{"formula": "3C-SiC", "case": "Sc on the C site, q = +3, Sc relaxed off-site to a vacancy–interstitial-like geometry, no electron–phonon scattering, defect density 1e20 cm⁻³", "xc": "PBEsol (partly with r2SCAN force constants) + T-matrix and Boltzmann transport", "remark": "the same calculation in r2SCAN missed its lab check on dopants that give free carriers; the defect's scattering is probably a little low; from a small supercell, whose images affect the defect strongly", "lattice thermal conductivity reduction at room temperature [%]": 70, "thermal resistivity increment ΔW (300 K) [m K/kW]": 4.8}